Computed values

[PBE] rhombohedral FeCr₃O₆ [R3], neutral Li interstitial, 40 atoms/cell: computed widest gap near the Fermi level = 0.357 eV, computed gap between filled and empty levels = 0.000 eV
[HSE06] 3R-MoSSe [R3m], sheet, 3 layers: computed smallest direct gap = 0.665 eV
[PBE] cubic Laves phase Ni₂Sc, substitutional Ti impurity at the Sc site, site fraction 1/8: lattice constant a = 6.892 Å, mean distance from the doped site to its 16 nearest neighbours = 2.860 Å, change in volume per atom = -1.115 %
[PBEsol] trigonal FeZnTe₂ [P3̄m1]: volume = 19 Å³ per atom
[PET-OMat-S (machine-learned potential)] Ti4TaSiGe6 [P2] (remark: doubtful: the cell and its end members may not have kept one structure): energy of mixing from Ti2SiGe3 and Ti2TaGe3 in the P2/c structure = -9.967 meV/atom
[MACE-MPA-0 (machine-learned potential)] rhombohedral Sn₂AuIrZr₂(112̄0) slab [R3m], 11.3 Å thin film: surface energy = 1.4 J/m²
[LDA] trigonal Ge₅S₇Se₃ [P3m1], substitutional Te impurity at the Se site (site 2 of 3), site fraction 1/12: density of states within about 0.4 eV of the Fermi level = 0.186 states/eV per atom
[HSE03] monoclinic Mg₂CaI₆ [C2/m], ultrathin sheet, layer count 2: computed band gap = 4.4 eV
[r2SCAN] rock-salt KCl [Fm-3m], (110) surface, 6.8 Å film: electron affinity = 1.0 eV; vs expt.: KCl (Fm-3m): electron affinity 0.413 eV
[PBEsol] cubic SnOS(001) slab [P2₁3], 11.5 Å thin film: electron affinity = 5.2 eV
[PBE] WMo [Cmmm], (010) surface, 6.7 Å film: surface energy = 3.1 J/m²
[SevenNet-l3i5 (machine-learned potential)] rhombohedral Sn₂GeSi [R3m], neutral Sn-on-Si antisite, vs. pure elements, 28 atoms/cell: formation energy = 0.0 eV
[PBEsol] trigonal Pb₃S₂Se(112̄0) slab [P3̄m1], 4.2 Å thin film: surface energy = 0.3 J/m²
[LDA] monoclinic Al₃Ga₂YN₆ [Cm], neutral vacancy on the Al sublattice (site 3 of 3), vs. pure elements, 36 atoms/cell (remark: doubtful: it includes the strain energy of another functional's geometry): formation energy = 9.2 eV
[PET-OMat-S (machine-learned potential)] trigonal Ni₂Co [P3̄m1]: lowest optical phonon at the zone centre (negative if imaginary) = 120.8 cm⁻¹
[r2SCAN] trigonal TaSi₄C₅ [P3m1], substitutional As impurity at the C site (site 3 of 5), site fraction 1/20: density of states within about 0.4 eV of the Fermi level = 0.156 states/eV per atom